DFT results

We ran GGA-PBEsol on MnSb2 (#140) and found that its DOS near EF (about ±0.2 eV) is 0.685 states/eV per atom, its arithmetic mean of the Voigt and Reuss shear moduli is 31.40 GPa, its E_Hill is 82.02 GPa, its elastic tensor component C11 is 134.2 GPa, its elastic tensor component C12 is 25.87 GPa and its elastic tensor component C13 is 43.76 GPa.

We ran r²SCAN on CsRbK2OI2 (I4mm) and found that its lowest Γ-point phonon frequency excluding acoustic modes (imaginary reported as negative) is 33.31 cm-1.

We ran DFT-LDA on Al4P2AsSb (P-42m) and found that its mh* (harmonic average over directions) is 0.254 m0.

We ran r²SCAN on Nb2TiAlC2 (#186) and found that its ρ(300 K) is 26.8 uOhm cm.

We ran GGA-PBEsol on PtAg2In (#119) (remark: doubtful: it relaxed to a cell whose proportions differ from the given one's by over 8%) and found that its lowest Γ-point phonon frequency excluding acoustic modes (imaginary reported as negative) is 92.63 cm-1, its ρph(300 K) in the ab plane is 7.283 uOhm cm, its c-axis ρe-ph at 300 K is 5.029 uOhm cm, its λe-ph is 0.282 and its mean free path of electrons at 300 K is 15.88 nm.

When Mg4TaO5 (I4/m) is calculated with HSE, the lowest Γ-point phonon frequency excluding acoustic modes (imaginary reported as negative) is 60.39 cm-1.

We ran MS-PBEl on Zr5Hg (#123) and found that its enthalpy of formation is -0.12 eV atom⁻¹.

We ran GGA-PBEsol on Ag2SiTeO6 (R3) and found that its elastic tensor component C44 is -1.81 GPa.

When Fe2Al3Ga (#5) (biaxial ε∥ = -1%, (001) plane) is calculated with CHGNet 0.3.0 (machine-learned potential), the average volume per atom is 12.9 Å^3/atom.

We ran r²SCAN on IrW3O8 (#71) and found that its average bond length from W to its 6 closest atoms is 2.006 Å.

We ran r2SCAN+rVV10 on Si2Se3 (#166) (keeping the Ge2Se3 lattice) (remark: without LO-TO splitting) and found that its top zone-centre optical mode is 380 cm-1.

When In4I2BrCl (Cm) is calculated with HSE (remark: doubtful: it includes the strain energy of another functional's geometry), the energy relative to the composition-weighted average of In2IBr and In2ICl in their P-1 forms is -0.292 meV/atom.

When wurtzite-derived MgGeN2 is calculated with vdW-DF-cx, the average volume per atom is 12.2 Å^3/atom.

We ran HSE on L10 FePt (under 6 GPa pressure) (remark: without LO-TO splitting) and found that its top zone-centre optical mode is 256 cm-1.

When Y2TiAl9 (#164) is calculated with PET-OMAD-S (machine-learned potential), the transverse sound velocity vt of the polycrystalline aggregate is 3.888 km s⁻¹ and the ΘD (elastic) is 491.6 K.

When CsZnSbCl6 (#149) is calculated with HSE, the theoretical bandgap is 4.23 eV.